Computed values

Task: estimate the HSE06 hybrid DFT result for Pt substituting for Ni in Nb3Ni [Pm-3n] (1 in 8).
Answer: density of states within about 0.4 eV of the Fermi level 0.814 states/eV per atom

Q: What does DFT (PBEsol) give for Hf15Te10Br2 [#8] (middle pair) (remark: doubtful)?
A: The interaction energy of the pair (negative for attraction) is -0.016 eV.

Task: estimate the DFT (PBEsol) result for Pt3Ge [C2/m].
Answer: volume 15 Å³/atom

Q: What does r2SCAN meta-GGA give for a sheet of P2WO8 [#164] (1 layer)?
A: The electron affinity is 8.1 eV.

Task: estimate the HSEsol result for the (010) facet of Fr2Tl3I5 (francium thallium iodide) [#12] (7.6 Å film).
Answer: electron affinity 1.9 eV

Task: estimate the DFT (PBEsol) result for a Se-on-I substitution (1-fold site) in RbC2N2I3 [#59] (1 in 12).
Answer: net spin moment of the cell 1 μB and largest spin moment on one atom 0.222 μB

Q: What does MACE-MPA-0 (machine-learned potential) give for a neutral Ti vacancy (site 2 of 2) in HfTi2SiO8 [P2] (24-atom cell, from the pure elements)?
A: The formation energy is 14.1 eV.

Q: What does r2SCAN-L give for a Si-on-C substitution in TiTaC2 (titanium tantalum carbide) [#141] (1 in 16) (remark: doubtful: it includes the strain energy of another functional's geometry)?
A: The substitution energy is 3.9 eV.

Q: What does HSE06 hybrid DFT give for a (0001)-oriented magnesium boron nitride surface [#176] (8.9 Å film)?
A: The electron affinity is 2.5 eV.

Task: estimate the BEEF-vdW result for Rb2KCoH6 (rubidium potassium cobalt hydride) [#225].
Answer: mean electron effective mass 0.81 m_e

Task: estimate the r2SCAN+D3(BJ)-ATM+SOC result for an Au-on-Ag substitution in intermetallic LaPt4Ag [#216] (1 in 4).
Answer: density of states within about 0.4 eV of the Fermi level 0.551 states/eV per atom

Task: estimate the PET-MAD-S 1.6+D3(BJ) (machine-learned potential) result for S substituting for Te (next to 3 Sb) in BiSb3Te3 [C2/m] (1 in 18).
Answer: substitution energy -0.1 eV